Calculated properties

With hybrid DFT (HSE06), we obtain for C on N's site next to Ge on Al's site in wurtzite AlN (P63mc) (charge +1, spin 1/2, about Cs symmetry, nucleus: N with 4 Al at 1.88 to 1.93 Å, 3.09 Å from the atom with the most spin) a ¹⁴N principal hyperfine coupling constant (smallest in magnitude) of 2.77 MHz, a principal component of A(¹⁴N) with the second-largest magnitude of 2.80 MHz, a largest-magnitude principal component of the nitrogen-14 hyperfine interaction of 12.9 MHz and a core-polarization correction to the ¹⁴N Fermi-contact hyperfine coupling of -3.23 MHz.
Calculations on the zinc–zinc complex (Zn_Ga–Zn_Ga) in wurtzite GaN (P6₃mc, no. 186) (charge -1, spin 1/2, about Cs symmetry, nucleus: N with 2 Ga at 1.92 to 1.93 Å and 2 Zn at 2.06 to 2.07 Å, with the most spin) with hybrid DFT (HSE06) yield a ¹⁴N principal hyperfine coupling constant (smallest in magnitude) of -8.40 MHz, a principal component of A(¹⁴N) with the second-largest magnitude of -8.50 MHz, a largest-magnitude principal component of the nitrogen-14 hyperfine interaction of 74.1 MHz and a core-polarization correction to the ¹⁴N Fermi-contact hyperfine coupling of -28.2 MHz.